Ta3Zr3VBi2 (P-62m, no. 189)
functional: GGA-PBEsol
DOS within ~0.2 eV of E_F: 0.952 states/eV per atom

LaYAsSb (R3m, no. 160)
functional: r²SCAN
elastic constant C33: 108.0 GPa
elastic constant C44: 54.23 GPa
Poisson's ratio (Voigt–Reuss–Hill average): 0.244
polycrystalline longitudinal elastic wave velocity v_l: 4.516 km/s
shear sound speed (polycrystalline): 2.628 km/s
Θ_D (elastic): 280.1 K

Fe6AlGe (P-6m2, no. 187), ferromagnetic order
functional: GGA-PBEsol
heat of formation: -0.15 eV/atom

Cs2PbF2Cl4 (I4/mmm)
functional: PBEsol+D3
effective mass of electrons: 0.56 m₀

TaP2 (P6/mmm)
functional: LDA+SOC
DOS within ~0.2 eV of E_F: 0.661 states/eV per atom
mean carrier speed at the Fermi energy: 6.528 10⁵ m/s

Ti3B2O (C2/c, no. 15)
functional: SevenNet-0 (machine-learned potential)
shear sound speed (polycrystalline): 4.880 km/s
Θ_D (elastic): 728.5 K

ScTi2B6 (P6/mmm, no. 191)
functional: GGA-PBEsol
remark: without LO-TO splitting
highest-frequency Γ mode without LO–TO splitting: 892 1/cm

CoNi2Al3 (P4/mmm, no. 123), fixed CoNi2Ga3 cell
functional: GGA-PBEsol
remark: doubtful: two programs disagree under PBEsol
compression modulus: 169 GPa

In3Al3Se2Te4 (Cm), -0.5% biaxial strain in the (001) plane
functional: HSE06+D3
lattice parameter a: 18.78 Å
lattice constant b: 4.033 Å
unit-cell edge length c: 10.59 Å
calculated density: 4.712 g cm⁻³
mean NN distance: 2.626 Å
d_min(Al–first shell): 2.493 Å

ZnSnAs2 (Amm2)
functional: mBEEF
remark: doubtful: it includes the strain energy of another functional's geometry
heat of formation: -0.18 eV/atom
measured: ZnSnAs2 (I-42d): formation enthalpy -58.6 kJ/mol

Sr2Cu3O5 (Immm, no. 71), [010]–[001] shear strain: +2.25%
functional: r²SCAN
DOS within ~0.2 eV of E_F: 0.386 states/eV per atom
strain energy: 1.541 meV/atom
shear stress τ: 1.777 GPa

Pt3AuPd2Cu6 (I4mm)
functional: r²SCAN
remark: doubtful: the average over energy may be far from the value at the Fermi level itself, and can even change the other way
DOS within ~0.4 eV of E_F: 0.709 states/eV per atom

Pd2S3 (R-3m, no. 166), under 4.5 GPa pressure
functional: r2SCAN+D3(BJ)
calculated bandgap: 0.00 eV

Ba10N4SeS3 (P1, no. 1)
functional: GGA-PBEsol
remark: without LO-TO splitting
highest-frequency Γ mode without LO–TO splitting: 381 1/cm

CaMgGa2Al (I-4m2)
functional: HSE06
DOS within ~0.2 eV of E_F: 0.186 states/eV per atom

Cs2ThI6 (Fm-3m, no. 225)
functional: GGA-PBEsol
heat of formation: -1.62 eV/atom